Calculated properties

Within rev-vdW-DF2, the MoI4* → MoI3* + I* step on Si-terminated t-MoSi2(112) at a N(CH3)2 precoverage of 4.0 nm⁻² (1.24 nm² cell) (remark: the saddle has no imaginary mode on a rigid slab; the layer rearranges into a higher form than its reference, and a lower one may exist) is found to have a transition-state Mo–I bond length for the bond being broken of 4.50 Å, a Q_ads^TS (Bader, net) of -0.42 e and a ΔE_ZPE‡ for the forward reaction of -0.01 eV.